Calculated properties

crystal  theory  remark  result
single Ru atom adsorbed on the Ir(111) surface at a biaxial tensile strain of 3%  transition-state theory on r2SCAN+rVV10  not checked against measurements; functionals disagree on its spin  per-path rate constant for hopping in the lowest-barrier direction at 25 °C 400000 s⁻¹; per-path rate constant for hopping in the lowest-barrier direction at 100 °C 1e+07 s⁻¹; per-path rate constant for hopping in the lowest-barrier direction at 250 °C 3.9e+08 s⁻¹; per-path rate constant for hopping in the lowest-barrier direction at 400 °C 3e+09 s⁻¹
H monomer on Cu(110)  transition-state theory on r2SCAN+rVV10  this method missed its lab check on barriers  per-path rate constant for hopping in the lowest-barrier direction at 25 °C 8.7e+10 s⁻¹; per-path rate constant for hopping in the lowest-barrier direction at 100 °C 2.5e+11 s⁻¹; per-path rate constant for hopping in the lowest-barrier direction at 250 °C 8.5e+11 s⁻¹
a single N adatom on Ru(0001)  transition-state theory on r2SCAN+rVV10  this method missed its lab check on barriers; the program warned about an electronic state  per-path rate constant for hopping in the lowest-barrier direction at 25 °C 0.0013 s⁻¹; per-path rate constant for hopping in the lowest-barrier direction at 100 °C 2.1 s⁻¹; per-path rate constant for hopping in the lowest-barrier direction at 250 °C 9300 s⁻¹; per-path rate constant for hopping in the lowest-barrier direction at 400 °C 1e+06 s⁻¹
a single Mo adatom on Hf(0001)  transition-state theory on RPBE with PBEsol's prefactor  the same calculation in r2SCAN+rVV10 missed its lab check on barriers; functionals disagree on its spin; the slab's magnetism may be an artefact; only a scale, as the barrier is under 3 kT  per-path rate constant for hopping in the lowest-barrier direction at 250 °C 1.8e+11 s⁻¹; per-path rate constant for hopping in the lowest-barrier direction at 400 °C 3.1e+11 s⁻¹
isolated C adatom on the bare TiN(100) surface  transition-state theory on RPBE with r2SCAN+rVV10's prefactor  the same calculation in r2SCAN+rVV10 missed its lab check on barriers  per-path rate constant for hopping in the lowest-barrier direction at 25 °C 2.9e-10 s⁻¹; per-path rate constant for hopping in the lowest-barrier direction at 100 °C 8.2e-06 s⁻¹; per-path rate constant for hopping in the lowest-barrier direction at 250 °C 0.98 s⁻¹; per-path rate constant for hopping in the lowest-barrier direction at 400 °C 650 s⁻¹
a single Mo adatom on Ta(110) with Al in a quarter of its top layer  transition-state theory on PBEsol with r2SCAN+rVV10's prefactor  not checked against measurements; the added element's arrangement is assumed  per-path rate constant for hopping in the lowest-barrier direction at 25 °C 2.6e-10 s⁻¹; per-path rate constant for hopping in the lowest-barrier direction at 100 °C 8.4e-06 s⁻¹; per-path rate constant for hopping in the lowest-barrier direction at 250 °C 1.1 s⁻¹; per-path rate constant for hopping in the lowest-barrier direction at 400 °C 800 s⁻¹
a single Al adatom on Si(111), with one H on each top Si atom  transition-state theory on PBEsol with r2SCAN+rVV10's prefactor  the same calculation in r2SCAN+rVV10 missed its lab check on barriers; the adatom is only metastable, as it can react with the surface  per-path rate constant for hopping in the lowest-barrier direction at 25 °C 1.2e+10 s⁻¹; per-path rate constant for hopping in the lowest-barrier direction at 100 °C 3.4e+10 s⁻¹
Mo monomer on Pt(100)  transition-state theory on PBEsol with r2SCAN+rVV10's prefactor  the same calculation in r2SCAN+rVV10 missed its lab check on barriers; the adatom is metastable, as it's lower once it enters or rearranges the surface  per-path rate constant for hopping in the lowest-barrier direction at 25 °C 6.3e-19 s⁻¹; per-path rate constant for hopping in the lowest-barrier direction at 100 °C 1e-12 s⁻¹; per-path rate constant for hopping in the lowest-barrier direction at 250 °C 1.2e-05 s⁻¹; per-path rate constant for hopping in the lowest-barrier direction at 400 °C 0.11 s⁻¹
Co/graphene (single adatom)  transition-state theory on r2SCAN+rVV10  this method missed its lab check on barriers; functionals disagree on its spin; only a scale, as the barrier is under 3 kT  per-path rate constant for hopping in the lowest-barrier direction at 25 °C 2.6e+11 s⁻¹; per-path rate constant for hopping in the lowest-barrier direction at 100 °C 4.5e+11 s⁻¹; per-path rate constant for hopping in the lowest-barrier direction at 250 °C 8.4e+11 s⁻¹; per-path rate constant for hopping in the lowest-barrier direction at 400 °C 1.2e+12 s⁻¹
single Mo adatom on the W(110) surface whose outermost layer is one-quarter Ni  transition-state theory on r2SCAN+rVV10  not checked against measurements; the added element's arrangement is assumed  per-path rate constant for hopping in the lowest-barrier direction at 25 °C 9e-10 s⁻¹; per-path rate constant for hopping in the lowest-barrier direction at 100 °C 2e-05 s⁻¹; per-path rate constant for hopping in the lowest-barrier direction at 250 °C 1.7 s⁻¹; per-path rate constant for hopping in the lowest-barrier direction at 400 °C 940 s⁻¹
a single W adatom on Mo(110) with W in a quarter of its top layer  transition-state theory on PBEsol with r2SCAN+rVV10's prefactor  not checked against measurements; the added element's arrangement is assumed  per-path rate constant for hopping in the lowest-barrier direction at 25 °C 0.055 s⁻¹; per-path rate constant for hopping in the lowest-barrier direction at 100 °C 27 s⁻¹; per-path rate constant for hopping in the lowest-barrier direction at 250 °C 33000 s⁻¹; per-path rate constant for hopping in the lowest-barrier direction at 400 °C 1.6e+06 s⁻¹
isolated Au adatom on Au(111) biaxially compressed by 3%  transition-state theory on r2SCAN+rVV10  not checked against measurements; only a scale, as the barrier is under 3 kT  per-path rate constant for hopping in the lowest-barrier direction at 25 °C 1.1e+11 s⁻¹; per-path rate constant for hopping in the lowest-barrier direction at 100 °C 1.8e+11 s⁻¹; per-path rate constant for hopping in the lowest-barrier direction at 250 °C 3.1e+11 s⁻¹; per-path rate constant for hopping in the lowest-barrier direction at 400 °C 4.3e+11 s⁻¹
a single Ag adatom on bare NiSi(010), in the setting Pnma, whose b is the shortest axis  transition-state theory on RPBE with r2SCAN+rVV10's prefactor  the same calculation in r2SCAN+rVV10 missed its lab check on barriers; the thin slab distorts; the surface is metastable, as it has a lower form  per-path rate constant for hopping in the lowest-barrier direction at 25 °C 1e+10 s⁻¹; per-path rate constant for hopping in the lowest-barrier direction at 100 °C 2.9e+10 s⁻¹
single Ru adatom on the Co(0001) surface whose outermost layer is one-quarter Ir  transition-state theory on r2SCAN+rVV10 with RPBE's prefactor  not checked against measurements; the added element's arrangement is assumed  per-path rate constant for hopping in the lowest-barrier direction at 25 °C 250000 s⁻¹; per-path rate constant for hopping in the lowest-barrier direction at 100 °C 6e+06 s⁻¹; per-path rate constant for hopping in the lowest-barrier direction at 250 °C 2.2e+08 s⁻¹; per-path rate constant for hopping in the lowest-barrier direction at 400 °C 1.6e+09 s⁻¹
one N adatom on a bare (001)-oriented surface of the tetragonal W<sub>2</sub>N polymorph with the β-Mo<sub>2</sub>N crystal structure  transition-state theory on rev-vdW-DF2  the same calculation in r2SCAN+rVV10 missed its lab check on barriers; the adatom is metastable, as it's lower once it enters or rearranges the surface; the surface is metastable, as it has a lower form  per-path rate constant for hopping in the lowest-barrier direction at 25 °C 2.4 s⁻¹; per-path rate constant for hopping in the lowest-barrier direction at 100 °C 850 s⁻¹; per-path rate constant for hopping in the lowest-barrier direction at 250 °C 700000 s⁻¹; per-path rate constant for hopping in the lowest-barrier direction at 400 °C 2.8e+07 s⁻¹
single Ru atom adsorbed on Rh(111) at a biaxial strain of −3%  transition-state theory on r2SCAN+rVV10 with PBEsol's prefactor  not checked against measurements; the slab's magnetism may be an artefact; only a scale, as the barrier is under 3 kT  per-path rate constant for hopping in the lowest-barrier direction at 250 °C 2e+11 s⁻¹; per-path rate constant for hopping in the lowest-barrier direction at 400 °C 3.3e+11 s⁻¹